Computed values

tetragonal ordered YAs0.2Sb0.8 (0 0 1) (space group I4/mmm, #139) (15.1 Å film) was studied in r2SCAN, where its average nearest-neighbour interatomic distance equals 2.995 Å, its separation of the film's two opposite outermost atomic planes equals 12.39 Å and its minimum interatomic distance equals 2.932 Å.
Within HSE06+D3, a two-dimensional (2D) nanosheet of rhombohedral ordered InTe0.5S0.5 (space group R3m, #160) (3 layers) is found to have an average nearest-neighbour interatomic distance of 2.684 Å, a thickness between the outermost atoms of 22.62 Å and a mean layer spacing of 8.670 Å.
A (110) surface slab of TaNbCrRu (about 11 Å thick, with Mn for the outermost Cr) was studied in PBEsol, where its average nearest-neighbour interatomic distance equals 2.578 Å, its thickness between the outermost atoms equals 8.793 Å and its distance from a substituted site to the nearest host atom in the film equals 2.447 Å.
Within r2SCAN, the (010) surface of SrCaAuZn (space group Amm2) (4.3 Å film) is found to have an average nearest-neighbour interatomic distance of 2.828 Å, a separation of the film's two opposite outermost atomic planes of 3.430 Å and a minimum interatomic distance of 2.596 Å.
Within r2SCAN, tetragonal ScZrBi (1 0 0) (space group P4/nmm, #129) (10.6 Å film) is found to have an average nearest-neighbour interatomic distance of 3.029 Å, a separation of the film's two opposite outermost atomic planes of 8.917 Å and a minimum interatomic distance of 3.013 Å.
Within HSE06+D3, a sheet of PtSSe (space group Pm) (1 layer) is found to have an average nearest-neighbour interatomic distance of 2.409 Å, a thickness between the outermost atoms of 2.854 Å, a unit cell dimension a of 3.589 Å and a lattice constant b of 12.44 Å.
Within r2SCAN, high-temperature BaGeO3 (1 0 0) (4.6 Å film) is found to have an average nearest-neighbour interatomic distance of 1.903 Å, a separation of the film's two opposite outermost atomic planes of 2.280 Å and a minimum interatomic distance of 1.708 Å.
triclinic Li2TlMnBr6 (1 0 0) (space group P-1, #2) (10.4 Å film) was studied in r2SCAN, where its average nearest-neighbour interatomic distance equals 2.585 Å, its separation of the film's two opposite outermost atomic planes equals 10.33 Å and its minimum interatomic distance equals 2.464 Å.